Within RPBE, the Si adatom on the Si-terminated (112) surface of ThSi2-type LaSi2 (lowest-energy termination, no surface reconstruction) (remark: the same calculation in r2SCAN missed its lab check on pure metals' adatoms; a lower path may exist; this ideal face wouldn't be stable in equilibrium) is found to have a migration barrier (along [-110]) of 1.30 eV.
Within DFT (r2SCAN), tin diffusion via vacancies in Ti5Si3 in P6_3/mcm (substitutional on the Ti site, paired with V_Ti) (remark: not checked against measurements; an upper bound; activation energies built on it missed their lab check) is found to have a migration barrier (along [001]) of 2.61 eV, a upper bound on the migration barrier (in all three dimensions) of 3.63 eV and a top of the highest hop in which the guest moves (above the lowest guest-vacancy pair) of 0.84 eV.
Within RPBE, a native silicon interstitial (Si(i)) in Hf2Si in I4/mcm (remark: the same calculation in r2SCAN missed its lab check on diffusion in compounds; a lower path may exist) is found to have a migration barrier (in the basal plane) of 1.50 eV, an activation energy of diffusion, formation plus migration (in the basal plane, stoichiometric crystal at 300 °C) of 5.86 eV and a migration barrier counted from the lowest metastable state on its path (in the basal plane) of 1.46 eV.
A native silicon interstitial (Si(i)) in LuSi in Cmcm was studied in RPBE (remark: the same calculation in r2SCAN missed its lab check on diffusion in compounds), where its migration barrier (along a) equals 1.30 eV, its activation energy of diffusion, formation plus migration (along a, stoichiometric crystal at 300 °C) equals 4.47 eV, its migration barrier (along b) equals 1.31 eV, its activation energy of diffusion, formation plus migration (along b, stoichiometric crystal at 300 °C) equals 4.48 eV, its migration barrier (along c) equals 0.93 eV and its activation energy of diffusion, formation plus migration (along c, stoichiometric crystal at 300 °C) equals 4.09 eV.
diffusion of the W self-interstitial in bulk C11b WSi2 was studied in DFT (r2SCAN) (remark: not checked against measurements; a path might leave an antisite behind), where its migration barrier equals 1.65 eV.
Within DFT (r2SCAN), a missing aluminum atom (VAl) in Re2Al in I4/mmm (remark: this method missed its lab check on diffusion in compounds) is found to have a migration barrier (in the basal plane) of 3.27 eV and an activation energy of diffusion, formation plus migration (in the basal plane, stoichiometric crystal at 300 °C) of 6.12 eV.
Within DFT (PBEsol), diffusion of the pair of substitutional As and a vacancy on Si sites along the Σ7 (321)[-111] symmetric tilt grain boundary in diamond-cubic Si (q = 0) (remark: not checked against measurements) is found to have a migration barrier (along [-111]) of 2.28 eV, a migration barrier (along [1-45]) of 2.28 eV, a migration barrier in the easiest direction minus the bulk's of 1.32 eV and a migration barrier in the easiest direction minus the bulk's, plus the segregation energy of -0.81 eV.
Within DFT (PBEsol), the Si vacancy on the Si/Ta-terminated (110) surface of CuAl2-type Ta2Si (lowest-energy termination, no surface reconstruction) (remark: the same calculation in r2SCAN missed its lab check on pure metals' adatoms; its lowest form is Ta vacancy plus Ta on Si's site; this ideal face wouldn't be stable in equilibrium) is found to have a migration barrier (along [001]) of 0.81 eV, an activation energy of diffusion, formation plus migration (along [001], stoichiometric crystal at 300 °C) of 2.14 eV, a migration barrier counted from the lowest metastable state on its path (along [001]) of 0.68 eV, a migration barrier (across [001]) of 2.01 eV, an activation energy of diffusion, formation plus migration (across [001], stoichiometric crystal at 300 °C) of 3.33 eV and a migration barrier counted from the lowest metastable state on its path (across [001]) of 1.87 eV.
Within DFT (PBEsol), interstitial nitrogen (N(i)) diffusion in hexagonal La2O3 in P-3m1 (path: the lowest for long-range travel within one plane, charge +3) (remark: not checked against measurements) is found to have a migration barrier of 0.49 eV, a migration volume (positive if pressure raises the barrier) of 1.9 Å³, a slope of the migration barrier with tensile biaxial strain in the (001) plane of 21 meV/%, a slope of the migration barrier with tensile strain under uniaxial stress along [100] (minimum over orientations) of -4 meV/% and a slope of the migration barrier with tensile strain under uniaxial stress along [100] (maximum over orientations) of 13 meV/%.
The arsenic–vacancy pair moving on the silicon sublattice in 4H-SiC (path: the lowest for long-range travel within one plane, charge -2) was studied in hybrid DFT (HSE06) (remark: not checked against measurements), where its migration barrier equals 3.00 eV.
N migration by the interstitial mechanism in α-Al2O3 in R-3c (path: the lowest for long-range travel, charge +3) was studied in hybrid DFT (HSE06) (remark: depends on the cell's size; not checked against measurements), where its migration barrier equals 3.23 eV, its migration volume (positive if pressure raises the barrier) equals 5.0 Å³, its slope of the migration barrier with tensile biaxial strain in the (001) plane equals -361 meV/%, its slope of the migration barrier with tensile strain under uniaxial stress along [100] (minimum over orientations) equals -202 meV/% and its slope of the migration barrier with tensile strain under uniaxial stress along [100] (maximum over orientations) equals -25 meV/%.
the vacancy left by removing one Si atom from the Si-terminated (110) surface of C49 TiSi2 (most stable of the surface-atom displacements tried in the original surface cell) was studied in RPBE (remark: the same calculation in r2SCAN missed its lab check on pure metals' adatoms; uses lower magnetic states in which it wasn't relaxed; this form of the face wouldn't be stable in equilibrium), where its migration barrier (along [001]) equals 0.72 eV and its migration barrier counted from the lowest metastable state on its path (along [001]) equals 0.41 eV.
Ruthenium diffusion via vacancies in TaSi2 in P6_222 (substitutional on the Ta site, paired with V_Ta) was studied in PBEsol on r2SCAN geometries (remark: not checked against measurements; an upper bound; activation energies built on it missed their lab check), where its migration barrier (along [001]) equals 5.83 eV, its upper bound on the migration barrier (in all three dimensions) equals 6.03 eV and its top of the highest hop in which the guest moves (above the lowest guest-vacancy pair) equals 4.28 eV.
an adatom of yttrium on the C15 Al2Y(100) surface with yttrium as the outermost layer (lowest-energy termination, no surface reconstruction) was studied in RPBE (remark: the same calculation in r2SCAN missed its lab check on pure metals' adatoms; its lowest form is Y on Al's site plus Al adatom; uses lower magnetic states in which it wasn't relaxed; this ideal face wouldn't be stable in equilibrium), where its migration barrier (along the slower of two perpendicular surface axes) equals 1.26 eV, its activation energy of diffusion, formation plus migration (along the slower of two perpendicular surface axes, stoichiometric crystal at 300 °C) equals 1.64 eV, its migration barrier counted from the lowest metastable state on its path (along the slower of two perpendicular surface axes) equals 0.71 eV, its migration barrier (along the faster of two perpendicular surface axes) equals 0.69 eV, its activation energy of diffusion, formation plus migration (along the faster of two perpendicular surface axes, stoichiometric crystal at 300 °C) equals 1.07 eV and its migration barrier counted from the lowest metastable state on its path (along the faster of two perpendicular surface axes) equals 0.15 eV.
The carbon–vacancy pair moving on the nitrogen sublattice in rock-salt TiN in Fm-3m (path: the lowest for long-range travel) was studied in RPBE (remark: not checked against measurements), where its migration barrier equals 4.12 eV.
Within HSE06 on r2SCAN geometries, aluminum diffusion via vacancies in TaC in Fm-3m (substitutional on the Ta site, paired with V_Ta) (remark: not checked against measurements; a hybrid on so coarse a k-mesh is unreliable in a metal; activation energies built on it missed their lab check) is found to have a migration barrier (in all three dimensions) of 5.17 eV.
Within DFT (PBEsol), interstitial aluminum (Al(i)) diffusion in HfZrO4 in Pc (an ordered alloy, path: the lowest for long-range travel along one line, charge +3) (remark: not checked against measurements) is found to have a migration barrier of 2.25 eV.
Mo migration by the vacancy mechanism in RuTi in Pm-3m (on Ru's site, paired with a vacancy of Ru) was studied in DFT (r2SCAN) (remark: not checked against measurements; an upper bound; activation energies built on it missed their lab check), where its migration barrier (in all three dimensions) equals 4.22 eV and its top of the highest hop in which the guest moves (above the lowest guest-vacancy pair) equals 3.79 eV.
Within RPBE on r2SCAN geometries, nickel diffusion via vacancies in Zr in P6_3/mmc (substitutional on the Zr site, paired with V_Zr) (remark: not checked against measurements) is found to have a migration barrier (within the (001) plane) of 0.68 eV, a upper bound on the migration barrier (in all three dimensions) of 0.71 eV, a top of the highest hop in which the guest moves (above the lowest guest-vacancy pair) of 0.68 eV and a solute-vacancy binding energy (positive if they attract) of 0.17 eV.
S migration by the vacancy mechanism in monoclinic HfO2 in P21/c (path: the lowest for long-range travel within one plane, on O's site, paired with a vacancy of O, charge +2) was studied in DFT (PBEsol) (remark: not checked against measurements), where its migration barrier equals 2.38 eV.
Within RPBE, a single Ru vacancy at the surface of an hcp Ru(11-21) slab (supercell enlarged to 140 sites, unreconstructed) (remark: the same calculation in r2SCAN missed its lab check on pure metals' adatoms; this ideal face wouldn't be stable in equilibrium) is found to have a migration barrier (along [1-10]) of 1.16 eV and a migration barrier (across [1-10]) of 1.16 eV.
Within PBEsol on r2SCAN geometries, interstitial cobalt (Co(i)) diffusion in WN in Pm-3m (remark: not checked against measurements; a lower path may be missing) is found to have a migration barrier (in all three dimensions) of 5.48 eV and a solution energy at the highest saddle (against bulk Co) of 6.45 eV.
diffusion of the interstitial C in bulk Al3Sc was studied in DFT (r2SCAN) (remark: this method missed its lab check), where its migration barrier equals 1.98 eV.
the Si vacancy on Si-terminated C49 ZrSi2(130) (ideal cut, lowest-energy termination) was studied in RPBE (remark: the same calculation in r2SCAN missed its lab check on pure metals' adatoms; a lower path may exist; this ideal face wouldn't be stable in equilibrium), where its migration barrier (across [001]) equals 1.93 eV.
an adsorbed zirconium atom on the Al/Zr-terminated (100) facet of Zr3Al in the cubic L1_2 phase (most stable of the surface-atom displacements tried in the original surface cell) was studied in RPBE (remark: the same calculation in r2SCAN missed its lab check on pure metals' adatoms; its lowest form is Zr on Al's site plus Al adatom), where its migration barrier equals 1.12 eV, its activation energy of diffusion, formation plus migration (stoichiometric crystal at 300 °C) equals 2.30 eV and its migration barrier counted from the lowest metastable state on its path equals 0.80 eV.
Within DFT (r2SCAN), diffusion of the Cu self-interstitial along the metastable form of the coincidence interface of Al-terminated θ-CuAl2(001) with Ta-terminated WC-type TaN(0001) (near-coincidence 3:15 cell, rotated through 15°, TaN layer under 0.1% and -3.7% in-plane strain) (remark: this method missed its lab check; an idealized interface; may depend on the cell's width; the clean interface may be only metastable) is found to have a migration barrier (along [010]) of 0.77 eV, a migration barrier (along [-100]) of 0.77 eV, a migration barrier in the easiest direction minus the bulk's of 0.03 eV and a migration barrier in the easiest direction minus the bulk's, plus the segregation energy of -1.06 eV.
Within DFT (r2SCAN), tantalum vacancy migration in Ta2C in P-3m1 (self-diffusion) (remark: not checked against measurements; activation energies built on it missed their lab check) is found to have a migration barrier (within the (001) plane) of 3.12 eV and a upper bound on the migration barrier (in all three dimensions) of 6.02 eV.
the Ru adatom on the mixed Al/Ru-terminated Ru2Al3(103) surface (Os2Al3 structure) (lowest-energy termination, no surface reconstruction) was studied in DFT (PBEsol) (remark: the same calculation in r2SCAN missed its lab check on pure metals' adatoms; uses lower magnetic states in which it wasn't relaxed), where its migration barrier (along [010]) equals 1.36 eV and its activation energy of diffusion, formation plus migration (along [010], stoichiometric crystal at 300 °C) equals 2.44 eV.
Copper diffusion via vacancies in ZrB2 in P6/mmm (substitutional on the Zr site, paired with V_Zr) was studied in RPBE on r2SCAN geometries (remark: not checked against measurements; an upper bound; activation energies built on it missed their lab check), where its migration barrier (within the (001) plane) equals 4.04 eV and its top of the highest hop in which the guest moves (above the lowest guest-vacancy pair) equals 0.19 eV.
Interstitial hydrogen (H(i)) diffusion in ZnTe in F-43m (path: the lowest for long-range travel, charge -1) was studied in hybrid DFT (HSE06) (remark: not checked against measurements), where its migration barrier equals 0.95 eV.
diffusion of the interstitial N in bulk θ-CuAl2 was studied in DFT (r2SCAN) (remark: not checked against measurements), where its migration barrier equals 1.77 eV.
Complex of one Zr atom on an Al site and one Al vacancy in Al3Zr in Pm-3m was studied in DFT (PBEsol) (remark: the same calculation in r2SCAN missed its lab check on diffusion in compounds), where its migration barrier equals 0.93 eV and its activation energy of diffusion, formation plus migration (stoichiometric crystal at 300 °C) equals 2.55 eV.